Calculated properties

r²SCAN run on double perovskite Ba2YSbO6 (Fm-3m), Er substituting for Y, 1 in 4 finished: computed gap between filled and empty levels = 0.000 eV
HSE run on Cu4Hf3Si4 (C2/m, #12), In_{Si} center (3-fold site), 1-in-12 replacement finished: substitution energy = 1.60 eV
HSE run on PdRhSrP2 (I-4m2, #119), (100) surface, 4.1 Å thin film finished: computed band gap = 0.00 eV
r²SCAN run on Pt3Co (Pmmm, #47), Zn_{Pt} center (next to 4 Co and 8 Pt), 4.17% Zn doping finished: density of states within about 0.4 eV of the Fermi level = 0.914 states/eV per atom, spin polarisation near the Fermi level = -25.79 %, net spin moment of the cell = 23.94 μB, largest spin moment on one atom = 2.233 μB
CAM-B3LYP run on Ga7P6Sb (R3m, #160), neutral v_{Ga} center (site 4 of 7), 42-atom supercell finished: computed gap between filled and empty levels = 0.000 eV, largest spin moment on one atom = 0.446 μB
GGA-PBEsol run on FeIr4ZnGa2 (P4/mmm), Ge substituting for Ga (site 1 of 2), 1 in 8 finished: lattice constant a = 4.244 Å, lattice constant c = 5.987 Å, mean distance from the doped site to its 8 nearest neighbours = 2.582 Å, change in volume per atom = 0.094 %
HISS+SOC run on Pt3Rb2S4 (Fmmm, #69), (110) surface, 8.3 Å thin film finished: computed band gap = 0.00 eV
GGA-PBEsol run on Pt2AgGa2 (P4/mbm), (100) surface, 11.1 Å film finished: work function = 5.02 eV
GGA-PBEsol run on CrTi3HfC5 (R3m, #160), neutral v_{C} center (site 5 of 5), 40-atom host supercell, chemical potentials taken from the elemental phases finished: defect formation energy = -0.40 eV
PET-OMAD-S (machine-learned potential) run on AlGa3N2As2 (Cm, #8), (010) surface, 7.1 Å thin film finished: surface energy = 0.12 J/m2
SevenNet-l3i5 (machine-learned potential) run on Mg2Pd5Ag3Au2 (Cm) finished: volume = 16.7 Å³/atom
GGA-PBEsol run on UAsS (P4/nmm, #129), neutral v_{S} center, 24-atom supercell finished: density of states within about 0.4 eV of the Fermi level = 1.765 states/eV per atom, spin polarisation near the Fermi level = 66.75 %, net spin moment of the cell = 18.71 μB, largest spin moment on one atom = 1.981 μB
vdW-DF-cx run on Zn5MnHf6 (Immm, #71), (001) surface, 6.8 Å thin film finished: density of states within about 0.2 eV of the Fermi level = 1.177 states/eV per atom
LDA run on RhCoZnAl (F-43m), (110) surface, 4.1 Å film (remark: doubtful: it includes the strain energy of another functional's geometry) finished: surface energy = 2.60 J/m2
r²SCAN run on arsenopyrite-type FeAsTe finished: energy of formation = -0.14 eV/atom
r²SCAN run on Bi2CuY (P4/nmm, #129), (100) surface, 4.5 Å thin film finished: ionization energy = 4.09 eV